Simulation summary

CF₃C(O)CC(CF)O* → CF₃C(O)CCO* + CF* on Rh(100); optB88-vdW//rev-vdW-DF2 (remark: not checked against measurements); reaction energy relative to isolated adsorbed species, without coadsorbate interactions: -0.39 eV
hydrogenation of hfac* by H₂O* to hfacH* and OH* on Ir(100), Hhfac: hexafluoroacetylacetone (enol), hfac: hexafluoroacetylacetonate; optB88-vdW//rev-vdW-DF2 (remark: not checked against measurements); reaction energy relative to isolated adsorbed species, without coadsorbate interactions: -0.30 eV
CHN(CH)CH₂CH₂N(ads) → CHN(CH)CH₂CHN(ads) + H(ads) on CoSi₂(110) with mixed Co/Si termination; optB88-vdW//rev-vdW-DF2 (remark: not checked against measurements); reaction energy relative to isolated adsorbed species, without coadsorbate interactions: 0.98 eV
reaction CH3OH* → CH3* + OH* on Ru(10-15) precovered with 2.4 Me-amd per nm², 1.69 nm² cell, Me-amd: N,N'-dimethylacetamidinate; rev-vdW-DF2 (remark: not checked against measurements); reaction energy relative to isolated adsorbed species, without coadsorbate interactions: -0.84 eV
ZrHF₃_ads + H_ads → ZrF₃_ads + H₂_ads on the Al-terminated D023-ZrAl₃(110) surface; optB88-vdW//rev-vdW-DF2 (remark: this method puts whole depositions too far uphill); reaction energy relative to isolated adsorbed species, without coadsorbate interactions: 1.06 eV
SiH₃SiH₂SiH₂* → SiH₂SiH₂* + SiH₃* on the Sc/Si-terminated ScSi(010) surface (lattice parameters c < a < b); RPBE//rev-vdW-DF2 (remark: not checked against measurements; an adsorbate has partly split); reaction energy relative to isolated adsorbed species, without coadsorbate interactions: -0.80 eV
(110) surface of silicon with every outermost atom terminated by a single hydrogen atom, etch step (*Si)(*SiH)Si(OH)2 + H2O(g) + NH3(g) → (*Si)Si(OH)3 + *SiH2 + NH3(g) (H2O breaking the Si-Si chain bond, with NH3 as the proton's relay; once the site has reacted with 1 H2O), computational cell spanning 1.25 nm² in the surface plane; HSE06-D3(BJ)//r2SCAN+rVV10 with a ωB97M-V cluster correction (remark: not checked against measurements; other bonds change too); relative energy of the separated products (separated reactants = 0): -0.50 eV; energy change on forming the adsorbed products from the separated reactants: -0.59 eV; E_des of the gaseous product: 0.10 eV
surface reaction ZrBr(a) → Zr(a) + Br(a) on Si-terminated ZrSi₂(021), indexed with c < a < b; optB88-vdW//rev-vdW-DF2 (remark: this method puts whole depositions too far uphill); reaction energy relative to isolated adsorbed species, without coadsorbate interactions: 0.66 eV
the reaction Al(CH3)2F* → Al(CH3)2* + F* on Al-terminated NiAl(100); r2SCAN+rVV10//rev-vdW-DF2 (remark: this method puts whole depositions too far uphill); reaction energy relative to isolated adsorbed species, without coadsorbate interactions: -0.27 eV
CH₂NC(ads) → CHNC(ads) + H(ads) on RuAl(110) with mixed Al/Ru termination; RPBE//rev-vdW-DF2 (remark: not checked against measurements); reaction energy relative to isolated adsorbed species, without coadsorbate interactions: 0.07 eV
α-cristobalite SiO2(101) with 4.9 single silanols per nm², etch step (*O)SiF3 + HCl(g) + H2O(g) → *OH + H2O(g) + SiClF3(g) (HCl breaking the last Si-O back bond, with H2O as the proton's relay; once the site has reacted with 2 HF), 1.63 nm² cell; HSE06-D3(BJ)//r2SCAN+rVV10 (remark: not checked against measurements); relative energy of the separated products (separated reactants = 0): 0.53 eV; ΔE_rxn (separated reactants → separated products, best site found): 0.38 eV; energy change on forming the adsorbed products from the separated reactants: -0.30 eV; energy cost of releasing both volatile products from the surface into the gas phase: 0.83 eV
the reaction HfHCpN* → HfH(Cp)* + N* on Hf/N-terminated HfN(100); RPBE//rev-vdW-DF2 (remark: this method puts whole depositions too far uphill); reaction energy relative to isolated adsorbed species, without coadsorbate interactions: 2.51 eV
Si₃H₈* dissociation to SiH₃SiHSiH₃* and H* on the Co/Si-terminated CoSi(100) surface at a preadsorbed CH₂CHCH₂ coverage of 3.4 nm⁻², 1.17 nm² of surface per periodic cell; RPBE//rev-vdW-DF2 (remark: not checked against measurements; the layer rearranges into a higher form than its reference, and a lower one may exist; it may split as it lands); reaction energy relative to isolated adsorbed species, without coadsorbate interactions: 0.22 eV
α-AlF3(01-12) with one added AlF3 unit, ligand transfer F* + TiCl4 → Cl* + TiFCl3, which hands Cl to the added Al atom (originally bonded to 5 F; already with 2 Cl in place of as many F), 1.92 nm² cell; rev-vdW-DF2//r2SCAN+rVV10 (remark: not checked against measurements; other bonds change too); energy of the adsorbed product state with respect to the separated reactants: -0.96 eV
reaction Ti(CH3CH(CH3)O)3(CH3C(CH3)O)* → Ti(CH3CH(CH3)O)3* + CH3C(CH3)O* on Si/Ti-terminated Ti5Si3(0001); optB88-vdW//rev-vdW-DF2 (remark: this method puts whole depositions too far uphill; the program warned about an electronic state); reaction energy relative to isolated adsorbed species, without coadsorbate interactions: -1.49 eV
SiH₂I₂* dissociation to SiHI₂* and H* on the Ni/Si-terminated NiSi(111) surface at a preadsorbed CO coverage of 8.6 nm⁻², 1.16 nm² of surface per periodic cell; rev-vdW-DF2 (remark: not checked against measurements; the surface itself rearranges; it may split as it lands; the layer rearranges into a higher form than its reference, and a lower one may exist); reaction energy relative to isolated adsorbed species, without coadsorbate interactions: 0.38 eV
Ni(CH₂CHCH₂)₂* → Ni(CH₂CHCH₂)* + CH₂CHCH₂* on Ni-precovered, Si-terminated NiSi₂(111) (15.6 Ni/nm²), 1.15 nm² of surface per periodic cell; rev-vdW-DF2 (remark: this method puts whole depositions too far uphill; an adsorbed state may be short-lived); reaction energy relative to isolated adsorbed species, without coadsorbate interactions: -0.14 eV
reaction Al(Me-amd)Cl* → AlCl* + Me-amd* on Al-terminated Ni2Al3(10-11), Me-amd: N,N'-dimethylacetamidinate; optB88-vdW//rev-vdW-DF2 (remark: this method puts whole depositions too far uphill); reaction energy relative to isolated adsorbed species, without coadsorbate interactions: 0.15 eV
SiHCl₃* scission to SiCl₃* + H* over Ni-terminated δ-phase Ni₂Si (100) (lattice axes b < a < c) carrying 2.9 preadsorbed PF₃ per nm², 1.05 nm² of surface per periodic cell; r2SCAN+rVV10//rev-vdW-DF2 (remark: not checked against measurements; the layer rearranges into a higher form than its reference, and a lower one may exist; an adsorbed state may be short-lived; it may split as it lands); reaction energy relative to isolated adsorbed species, without coadsorbate interactions: -0.60 eV
reaction Al(Cp)* → Al* + (Cp)* on Al/Cu-terminated θ-CuAl2(101); rev-vdW-DF2 (remark: this method puts whole depositions too far uphill); reaction energy relative to isolated adsorbed species, without coadsorbate interactions: 0.13 eV
N$_2$H$_4$* dissociation to 2 NH$_2$* on Mo(321) pre-covered with 7.2 Cl atoms/nm², surface cell area 1.11 nm²; r2SCAN+rVV10//rev-vdW-DF2 (remark: not checked against measurements); reaction energy relative to isolated adsorbed species, without coadsorbate interactions: -2.90 eV
non-crystalline Nb₂O₅, reaction Nb-O + NH3 → Nb-NH2 + H-O of one molecule with one Nb-O bond, lowest-lying among such bonds considered; rev-vdW-DF2 on r2SCAN+rVV10 geometries (remark: the same calculation in r2SCAN+rVV10 missed its lab check on reaction energies; a learned potential made the glass; the search is unsure in glasses with a metal); reaction energy relative to the gas-phase molecule and the pristine glass (negative = exothermic): -1.01 eV
reaction Al(dmap)(CH3)2* → Al(dmap)(CH3)* + CH3* on Al/Cu-terminated η2-CuAl(001) (axes b < c < a), dmap: 1-dimethylamino-2-propoxide; rev-vdW-DF2 (remark: this method puts whole depositions too far uphill); reaction energy relative to isolated adsorbed species, without coadsorbate interactions: -0.21 eV
non-crystalline LaAlO₃, reaction La-O + HCl → La-Cl + H-O of one molecule with one La-O bond, mean value for 3 representative bonds; rev-vdW-DF2 on r2SCAN+rVV10 geometries (remark: the same calculation in r2SCAN+rVV10 missed its lab check on reaction energies; a learned potential made the glass; the search is unsure in glasses with a metal; at some sites the attacked bond doesn't fully break; at some sites it includes a lasting rearrangement of the glass); reaction energy relative to the gas-phase molecule and the pristine glass (negative = exothermic): 0.02 eV